Computed values

Crystal, Symmetry, Method, net magnetic moment μ [μB per atom]
nickel iridium zinc germanide (NiIrZn2Ge), #156, DFT (r2SCAN), 0.00